The (110) surface of MgCdO₂ in P4/mmm (film 11.5 angstroms in thickness) was studied in DFT-PBE, where its mean distance to the nearest neighbour equals 2.208 Å, its distance between the film's outermost nuclei equals 9.353 Å and its shortest distance between two atoms equals 2.109 Å.
The (001) surface of AuGa in Pnma (9.7 Å film) was studied in optB88-vdW (remark: doubtful: it includes the strain energy of another functional's geometry), where its surface energy equals 1.05 J/m2.
The (0001) surface of alpha-quartz GeO₂ (film 5.7 angstroms in thickness) was studied in DFT-PBEsol, where its ionization energy equals 8.14 eV.
Si₂CGe in P3m1 was studied in DFT-PBEsol, where its volume equals 15.1 Å³/atom.
Within HSEsol, the (010) surface of brookite TiO₂ (film 9.3 angstroms in thickness) is found to have a calculated smallest direct gap of 4.061 eV. Experimentally, bulk TiO2 (brookite, Pbca) has a band gap of 3.12 eV.
The (0001) surface of Ag in R3̄m (film 21.3 angstroms in thickness) was studied in DFT-r2SCAN, where its mean distance to the nearest neighbour equals 2.887 Å, its distance between the film's outermost nuclei equals 19.10 Å and its shortest distance between two atoms equals 2.887 Å.
Within PET-OMat-S (machine-learned potential), a neutral aluminum-on-antimony antisite in Al₃AsSb₂ in Cm ((001) biaxial strain ε = -1%, 30-atom cell, relative to the pure elements) is found to have a formation energy of 2.31 eV.
A slab cut parallel to the (110) plane of TaNi₂ (film thickness ~11 Å) was studied in DFT-PBE, where its calculated band gap equals 0.00 eV.
Within RPBE, a chlorine substitutional on oxygen (next to 1 Nb and 1 Ti) in Ba₂TiNbO₆ in P4/mmm (16.7% Cl doping) is found to have a density of states within about 0.4 eV of the Fermi level of 0.340 states/eV per atom.
The (112̄0) surface of TlAlSSe in R3m (film 7.3 angstroms in thickness) was studied in DFT-PBE, where its calculated band gap equals 1.19 eV.
The (112̄0) surface of LaYO₃ in P3m1 (film 9.5 angstroms in thickness) was studied in BLYP (remark: doubtful: it includes the strain energy of another functional's geometry), where its surface energy equals 0.94 J/m2.
Within DFT-r2SCAN, Sc2In2GaN5 in Cm is found to have a lattice constant a of 10.50 Å, a lattice constant b of 3.200 Å and a lattice constant c of 7.826 Å.
SnSiGe₄N₈ in C2/m was studied in DFT-PBEsol, where its static dielectric constant equals 15.9.
The (001) surface of SrHfO₃ in Pnma (film 8.6 angstroms in thickness) was studied in DFT-PBE, where its electron affinity equals 2.10 eV.
A two-dimensional (2D) nanosheet of Mo₂V₂Se₃Te₅ in Pm (1-layer slab) was studied in PBE+D3(BJ), where its formation energy equals -0.31 eV/atom.
Within DFT (LDA), a two-dimensional (2D) nanosheet of HfTe₂ in P3̄m1 (4 monolayers) is found to have a density of states within about 0.2 eV of the Fermi level of 0.301 states/eV per atom.
Within r²SCAN+rVV10, a neutral N-on-C antisite in ZrNbCN in P4/mmm (32-atom cell) is found to have a density of states within about 0.4 eV of the Fermi level of 0.365 states/eV per atom.
Within WC, a neutral selenium monovacancy (site 2 of 3) in a sheet of Sb₂Se₃ (supercell of 30 atoms, under selenium-rich conditions) is found to have a formation energy of 1.44 eV.
A neutral zinc monovacancy (site 3 of 3) in Zn₃TeO₆ in R3 (40-atom supercell, elemental reference states) was studied in DFT-r2SCAN, where its formation energy equals 6.10 eV.
SnGe in P3̄m1 was studied in r²SCAN+D3(BJ), where its density of states within about 0.4 eV of the Fermi level equals 0.045 states/eV per atom.
Within SevenNet-l3i5 (machine-learned potential), SrAl₂Si₂ in P3̄m1 is found to have a formation energy of -0.31 eV/atom.
The (010) surface of TiTa₂NbO₈ in Imm2 (film 10.3 angstroms in thickness) was studied in DFT-PBEsol (remark: doubtful), where its net magnetic moment equals 0.06 μB/atom.
The (101̄0) surface of Mg₂PtSi in P6₃/mmc (film 7.4 angstroms in thickness) was studied in DFT-PBE, where its work function equals 3.58 eV.
In₂SeS in Pmn2₁ was studied in DFT-PBE (remark: without LO-TO splitting), where its highest zone-center phonon frequency equals 295 cm-1.
The (110) surface of SrCaOsH6 in F-43m (5.2 Å film) was studied in DFT-PBEsol, where its surface energy equals 0.70 J/m2.
Within DFT-PBE, an oxygen substitutional on nitrogen (site 2 of 4) in TiMoN₂ in P3m1 (25% O doping) (remark: doubtful) is found to have a net spin moment of the cell of 0.000 μB.
Within PW91, a slab cut parallel to the (110) plane of NiFe (approximately 9 Å thick, {100} in cubic notation, with manganese replacing the outermost iron) is found to have a density of states within about 0.2 eV of the Fermi level of 0.807 states/eV per atom and a largest spin moment on one atom of 3.792 μB.
The (010) surface of wolframite-type MgWO4 in P2/c (5.8 Å film) was studied in DFT-HSE06, where its electron affinity equals 2.88 eV.
Ga₂Al₂SiO₈ in Cm was studied in DFT-PBEsol, where its calculated band gap equals 3.12 eV.
A two-dimensional (2D) nanosheet of Sb₂Se₂Te was studied in DFT (LDA) (remark: doubtful), where its ionization energy equals 5.13 eV.
Within DFT-PBE, Nb in Im-3m is found to have a bulk modulus of 171 GPa. When it is measured, the bulk modulus is 170 GPa (polycrystal, 293 K).
Within DFT-PBE, an aluminum substitutional on silicon (site 5 of 5) in Co₃Ni₂Si₁₀ in C2/m (sublattice concentration 1/30) is found to have a density of states within about 0.4 eV of the Fermi level of 0.229 states/eV per atom.